First-principles data

Fe (space group No. 229), decohesion at a (100) layer of tin atoms substituting for iron, Γ_Sn = 3.22 nm⁻² (1 per 4 primitive 2D cells), cell charge q = 0, cleaved between atomic planes spaced by 1.39 Å by DFT (PBEsol) (remark: this method missed its lab check) => relaxed ΔW_sep per Sn atom (bulk-to-surface E_seg, negative if embrittling) -2.69 eV, change in relaxed work of separation ΔW_sep/W_sep,0 relative to the pure crystal -22.3 %